First-principles data

r2SCAN+rVV10 shifted to the HSE06 gap predicts that triclinic C10H16ClN2S4Sb [P-1, triclinic] has a refractive index in the long-wavelength limit of 1.97, an ε∞ of 3.89, a RI at 589 nm of 2.05, a birefringence in the long-wavelength limit of 0.166, a Δn at 589 nm of 0.202 and an Abbe number Vd of 16.
r2SCAN gives tetragonal TbMn2Ge2 [I4/mmm, tetragonal] an average Bader volume of Tb of 17.8 Å³, an average Bader volume of Mn of 14.1 Å³ and an average Bader volume of Ge of 22.3 Å³.
r2SCAN+rVV10 gives monoclinic Cs2LaUSe4 [P2/m, monoclinic] a density of states effective mass for electrons of 0.46 mₑ, an effective density of states for electrons at T = 300 K of 7.9e+18 cm⁻³, a CB1–CB2 separation within the CBM spin channel of 0.03 eV, a ΔE from CBM to opposite-spin CBM of 0.20 eV, a hole effective mass mh* of 2.9 mₑ and a density of states effective mass of holes of 2.5 mₑ.
r2SCAN gives Rb2ThRe2N6 [C2/m] a density of states effective mass for electrons of 1.6 mₑ, an effective density of states for electrons at T = 300 K of 4.9e+19 cm⁻³, a splitting between the lowest and second-lowest conduction bands of 0.93 eV, a hole effective mass mh* of 1.5 mₑ, a density of states effective mass of holes of 2.1 mₑ and a 300 K effective density of valence-band states NV of 7.5e+19 cm⁻³.